DFT results

formula; space group; method; result
elpasolite Cs2AgBiBr6; -; r2SCAN meta-GGA; directionally averaged hole effective mass (harmonic mean) 0.390 m₀
rhombohedral Be3CdS2Se2; R3m; DD-r²SCANH; calculated band gap 2.6 eV